First-principles data

fluorinated monoclinic ZrO2(-111), with 18.0 F per nm², reaction ZrBr3* + F* + SiBr4(g) → ZrBr4* + SiFBr3(g) at a top Zr atom (originally bonded to 6 F; already out on the surface, 6.4 Å from its lattice site), in a rebuilt form of the surface, 1.33 nm² cell by HSE06-D3(BJ)//r2SCAN+rVV10 (remark: not checked against measurements; a state may be metastable; the surface has many rebuilt forms, and lower ones may exist; the surface is metastable, as it has a lower form) => reaction energy for uptake of the ligand -0.11 eV
AlF3/α-AlF3(01-12) with one AlF3 unit added, reaction Al(CH3COO)* + F* + CH3COOH(g) → Al(CH3COO)2* + HF(g) at the added Al atom (originally bonded to 5 F), 1.92 nm² supercell by ωB97M-V//r2SCAN+rVV10 (remark: not checked against measurements; a state may be metastable) => reaction energy for uptake of the ligand -0.95 eV
NiCl2(10-14) with a single extra NiCl2 formula unit, reaction Ni(OCH3)* + Cl* + CH3OH(g) → Ni(OCH3)2* + HCl(g) at the added Ni atom (originally bonded to 4 Cl), 1.44 nm² supercell by rev-vdW-DF2//r2SCAN+rVV10 (remark: not checked against measurements; its electronic state is in doubt) => reaction energy for uptake of the ligand 0.27 eV
clean β-Ga2O3(010) surface, reaction Ga(dmae)* + Hdmae(g) → Ga(dmae)2* + H* (on O) (dmae = 2-dimethylaminoethoxide) at a top Ga atom (originally bonded to 3 O), 1.37 nm² supercell by ωB97M-V//r2SCAN+rVV10 (remark: not checked against measurements; the surface is metastable, as it has a lower form) => reaction energy for uptake of the ligand -3.15 eV
HfF4(100) slab, reaction Hf(OH)2* + F* + H2O(g) → Hf(OH)3* + HF(g) at a top Hf atom (originally bonded to 6 F), 1.52 nm² supercell by ωB97M-V//r2SCAN+rVV10 (remark: not checked against measurements) => reaction energy for uptake of the ligand 0.29 eV
pristine (101) facet of anatase TiO2, reaction Ti(dmae)* + Hdmae(g) → Ti(dmae)2* + H* (on O) (dmae = 2-dimethylaminoethoxide) at a top Ti atom (originally bonded to 5 O), 1.55 nm² supercell by ωB97M-V//r2SCAN+rVV10 (remark: not checked against measurements; crowded by its periodic images) => reaction energy for uptake of the ligand -1.58 eV
β-ZrF4(100) + 1 ZrF4 unit, reaction Zr* + F* + Htfac(g) → Zr(tfac)* + HF(g) (tfac = trifluoroacetylacetonate) at the added Zr atom (originally bonded to 6 F), 1.54 nm² supercell by r2SCAN+rVV10 (remark: not checked against measurements) => reaction energy for uptake of the ligand -0.72 eV
MgF2(110) slab, reaction Mg(tfac)* + F* + Htfac(g) → Mg(tfac)2* + HF(g) (tfac = trifluoroacetylacetonate) at a top Mg atom (originally bonded to 5 F), 1.58 nm² supercell by rev-vdW-DF2//r2SCAN+rVV10 (remark: not checked against measurements; a state may be metastable) => reaction energy for uptake of the ligand 0.69 eV
fivefold-coordinated site on ScF3(100), reaction Sc* + F* + CH3SH(g) → Sc(SCH3)* + HF(g) at a top Sc atom (originally bonded to 5 F), 1.62 nm² supercell by rev-vdW-DF2//r2SCAN+rVV10 (remark: not checked against measurements; includes a rearrangement of the surface) => reaction energy for uptake of the ligand 0.61 eV
CoCl2(10-14) with a single extra CoCl2 formula unit, reaction Co* + Cl* + Hhfac(g) → Co(hfac)* + HCl(g) at the added Co atom (originally bonded to 4 Cl), 1.49 nm² supercell by RPBE//r2SCAN+rVV10 (remark: not checked against measurements; its electronic state is in doubt) => reaction energy for uptake of the ligand 0.19 eV
amorphous HfF4 model, reaction Hf(OCH3)2* + F* + Si(CH3)3(OCH3)(g) → Hf(OCH3)3* + SiF(CH3)3(g) at a top Hf atom (originally bonded to 6 F), 1.39 nm² supercell by r2SCAN+rVV10 (remark: not checked against measurements; one site of one small amorphous model) => reaction energy for uptake of the ligand -0.24 eV
fluorinated (110) surface of rutile SnO2 bearing 9.3 F atoms per nm², reaction Sn* + F* + Htfac(g) → Sn(tfac)* + HF(g) (tfac = trifluoroacetylacetonate) at a top Sn atom (originally bonded to 5 O and 1 F), 1.29 nm² supercell by rev-vdW-DF2//r2SCAN+rVV10 (remark: not checked against measurements; sensitive to the slab's thickness) => reaction energy for uptake of the ligand 0.36 eV
bare (110) surface of rutile GeO2, reaction Ge(hfac)* + Hhfac(g) → Ge(hfac)2* + H* (on O) at a top Ge atom (originally bonded to 5 O), 1.43 nm² supercell by HSE06-D3(BJ)//r2SCAN+rVV10 (remark: not checked against measurements; a state may be metastable; sensitive to the slab's thickness) => reaction energy for uptake of the ligand 0.66 eV
MnCl2(10-14), reaction Mn* + Cl* + HI(g) → MnI* + HCl(g) at a top Mn atom (originally bonded to 5 Cl), 1.58 nm² cell by HSE06-D3(BJ)//r2SCAN+rVV10 (remark: not checked against measurements) => reaction energy for uptake of the ligand -0.21 eV
β-Si3N4(0001) facet functionalized with F at 6.0/nm² and NH at 6.0/nm², reaction Si* + F* + C2H6(g) → Si(C2H5)* + HF(g) at a top Si atom (originally bonded to 3 N and 1 F), 1.50 nm² supercell by r2SCAN+rVV10 (remark: not checked against measurements) => reaction energy for uptake of the ligand 1.77 eV
α-PdCl2(110), reaction Pd(acac)* + Cl* + Hacac(g) → Pd(acac)2* + HCl(g) at a top Pd atom (originally bonded to 4 Cl), 1.55 nm² supercell by rev-vdW-DF2//r2SCAN+rVV10 (remark: not checked against measurements; a state may be metastable) => reaction energy for uptake of the ligand 0.25 eV
BaF2(111) slab, reaction Ba* + F* + C2H6(g) → Ba(C2H5)* + HF(g) at a top Ba atom (originally bonded to 7 F), 1.48 nm² supercell by ωB97M-V//r2SCAN+rVV10 (remark: not checked against measurements) => reaction energy for uptake of the ligand 3.19 eV
β-PbF2(111), reaction PbH* + F* + H2(g) → PbH2* + HF(g) at a top Pb atom (originally bonded to 7 F), 1.35 nm² cell by RPBE//r2SCAN+rVV10 (remark: not checked against measurements; a state may be metastable; may include a rearrangement of the surface) => reaction energy for uptake of the ligand 1.17 eV
GaF3(01-12) with one added GaF3 unit, reaction Ga* + F* + Zn(C2H5)2(g) → Ga(C2H5)* + ZnF(C2H5)(g) at the added Ga atom (originally bonded to 6 F), 2.01 nm² cell by rev-vdW-DF2//r2SCAN+rVV10 (remark: not checked against measurements) => reaction energy for uptake of the ligand -0.95 eV
surface-fluorinated α-Al2O3(0001), 10.2 F nm⁻², reaction Al(acac)* + F* + Hacac(g) → Al(acac)2* + HF(g) at a top Al atom (originally bonded to 3 F and 3 O), reconstructed surface, 1.37 nm² cell by RPBE//r2SCAN+rVV10 (remark: not checked against measurements; crowded by its periodic images; the surface has many rebuilt forms, and lower ones may exist) => reaction energy for uptake of the ligand 0.85 eV
CaF2(111), reaction Ca* + PMe3(g) → Ca(PMe3)* at a top Ca atom (originally bonded to 7 F), 1.52 nm² cell by r2SCAN+rVV10 (remark: not checked against measurements) => reaction energy for uptake of the ligand -0.60 eV
CdF2(111) slab, reaction Cd* + F* + SiBr4(g) → CdBr* + SiFBr3(g) at a top Cd atom (originally bonded to 7 F), 1.50 nm² supercell by RPBE//r2SCAN+rVV10 (remark: not checked against measurements) => reaction energy for uptake of the ligand -1.18 eV
clean Y2O3(111) surface of the bixbyite phase, reaction YCl3* + PEt3(g) → YCl3(PEt3)* at a top Y atom (originally bonded to 5 O), 1.94 nm² supercell by HSE06-D3(BJ)//r2SCAN+rVV10 (remark: not checked against measurements; a state may be metastable) => reaction energy for uptake of the ligand -0.67 eV
LaCl3(10-10) slab, reaction La* + Cl* + C2H6(g) → La(C2H5)* + HCl(g) at a top La atom (originally bonded to 8 Cl), 1.96 nm² supercell by r2SCAN+rVV10 (remark: not checked against measurements) => reaction energy for uptake of the ligand 2.85 eV